Q: What does r²SCAN ΔSCF give for reduced-density amorphous InGaZnO4 (ρ = 5.24 g cm⁻³) (quenched structure 7, no defects) (remark: such values missed their lab check; a learned potential made the glass)?
A: The Δ[E_B(O 1s) − E_B(In 3d)] (mean binding energies, relative to crystalline In2O3) is 0.29 eV, the change in the mean core-level separation E_b(O 1s) − E_b(Ga 2p) compared with the β-Ga2O3 crystal is -0.14 eV and the Δ[E_B(O 1s) − E_B(Zn 2p)] (mean binding energies, relative to crystalline ZnO) is -0.12 eV.